Computed values

Pd₆InPb (P4/mmm) was studied in DFT (PBEsol) (remark: doubtful: it includes the strain energy of another functional's geometry), where its ΔE_mix vs. Pm-3m Pd₃In and Pm-3m Pd₃Pb equals 3.729 meV per atom.

Within DFT (PBEsol), Pd12In3Pb (Im-3m) (remark: doubtful: it includes the strain energy of another functional's geometry) is found to have a ΔE_mix vs. Pm-3m Pd₃In and Pm-3m Pd₃Pb of 2.800 meV per atom.

Pd₁₂InPb₃ (Im-3m) was studied in DFT (PBE), where its ΔE_mix vs. Pm-3m Pd₃In and Pm-3m Pd₃Pb equals 3.297 meV per atom.